Computed values

Cs2AuCl (Fm-3m) by r²SCAN => enthalpy of formation -1.3 eV per atom
CdI2-type VTe<sub>2</sub>, (0001) plane strained biaxially by -3% by r2SCAN+rVV10 => magnetization M 0.5 Bohr magnetons per atom
Ti2MoC2Si (P-6m2) by PET-MAD-S 1.6 (machine-learned potential) => C44 153.4 GPa, Poisson's ratio ν<sub>H</sub> in the Hill approximation 0.249, longitudinal sound speed in the polycrystalline material 7.747 km/s, v<sub>t</sub> (polycrystal) 4.478 km/s, Debye temperature Θ<sub>D</sub> from the average sound velocity 647.6 K
CuCNS (P63mc), +0.5% biaxial strain in the (10-10) plane by GGA-PBEsol => energy relative to the unstrained structure 0.369 meV atom⁻¹, ⟨σ<sub>∥</sub>⟩ (tension positive) 0.709 GPa
ordered Sn<sub>0.125</sub>Si<sub>0.875</sub> (I-42m), 4 GPa by vdW-DF3-opt1 => theoretical E<sub>g</sub> (direct) 0.545 eV
ordered Rb<sub>0.5</sub>K<sub>0.5</sub>Se<sub>0.5</sub>S<sub>0.5</sub> (P3m1) by GGA-PBEsol => theoretical band-gap energy 0.9 eV
ordered Cd<sub>0.2</sub>Zn<sub>0.8</sub>Se<sub>0.8</sub>Te<sub>0.2</sub> (Imm2), 0.5 GPa by HSE => theoretical E<sub>g</sub> (direct) 1.657 eV
ordered In<sub>0.25</sub>Ga<sub>0.25</sub>Al<sub>0.5</sub>P<sub>0.5</sub>Sb<sub>0.5</sub> (P2) by TASK => theoretical band-gap energy 1.2 eV
ordered HfSe<sub>2</sub>I<sub>0.5</sub>Br<sub>1.5</sub> (P1) by rVV10 => electron effective mass m* 0.51 m_0
LaAg<sub>2</sub>Si<sub>2</sub> (I4/mmm) by HSE (remark: without LO-TO splitting) => top zone-centre optical mode 437 cm⁻¹
Rh3Sn (Pm-3m) by WC => cell volume per atom 15 Å^3/atom
ordered InSe<sub>0.5</sub>S<sub>2.5</sub> (P1) by optB86b-vdW (remark: doubtful: it includes the strain energy of another functional's geometry) => ΔH<sub>mix</sub> relative to InSe<sub>3</sub> (P1) and InS<sub>3</sub> (P1) -2.595 meV atom⁻¹
AuBS<sub>2</sub> (I-42d) by r2SCAN+D3(BJ) => cell volume per atom 16 Å^3/atom
Mo2VC (P63/mmc), on the lattice of Ti2VC by HSE => theoretical band-gap energy 0.0 eV
In<sub>2</sub>B<sub>4</sub>As<sub>3</sub>Sb<sub>3</sub> (P3m1) by r2SCAN+SOC => enthalpy of formation 0.2 eV per atom
MnAu<sub>5</sub> (P-62m) by PET-OMat-S (machine-learned potential) (remark: without LO-TO splitting) => top zone-centre optical mode 154 cm⁻¹
NiAs-type IrSn (P63/mmc), at 3 GPa by PET-OMat-S (machine-learned potential) => lowest optical phonon frequency at Γ (imaginary shown as negative) 102.6 cm⁻¹
ScNbO4 (I41/a) by MACE-MPA-0 (machine-learned potential) => enthalpy of formation -3.1 eV per atom
CaMnSi<sub>2</sub>O<sub>6</sub> (R-3) by HSE => highest phonon frequency at q = 0 for the cell used in the calculation 1097 cm⁻¹, maximum atom-resolved spin moment 4.498 μ_B
LiZn<sub>2</sub>GaS<sub>4</sub> (I-42m) by GGA-PBEsol => cell volume per atom 19 Å^3/atom
BeCd<sub>2</sub>Te<sub>3</sub> (P3m1), (0001) plane strained biaxially by +1.2% by GGA-PBEsol => lowest optical phonon frequency at Γ (imaginary shown as negative) 21.06 cm⁻¹
ordered Mg<sub>0.25</sub>Hg<sub>0.25</sub>Zn<sub>0.5</sub>Se (P-4m2) by TASK => direction-averaged hole mass m<sub>h</sub> (harmonic mean) 0.425 m_0
Na2AsInTe4 (P2/m) by r²SCAN => enthalpy of formation -0.6 eV per atom
Ca<sub>4</sub>Cu<sub>4</sub>As<sub>2</sub>BiSb (Imm2) by HSEsol (remark: doubtful: the cell and its end members may not have kept one structure) => ΔH<sub>mix</sub> relative to Ca<sub>2</sub>Cu<sub>2</sub>AsSb (P-6m2) and Ca<sub>2</sub>Cu<sub>2</sub>AsBi (P-6m2) -0.384 meV atom⁻¹